DFT results

Within DD-PBE0 on HSE06 geometries, Ru on Ti's site in rutile TiO2 (P42/mnm) (charge +3, spin 1/2, about Cs symmetry, nucleus: Ru with 6 O at 1.74 to 2.13 Å, part of the defect and with the most spin) (remark: transition-metal guests' couplings missed their lab check; the orbital term is left out, and may be large) is found to have an isotropic ¹⁰¹Ru hyperfine coupling a of 62.8 MHz and an axial ¹⁰¹Ru hyperfine coupling b (A∥ = a + 2b) of 31.4 MHz.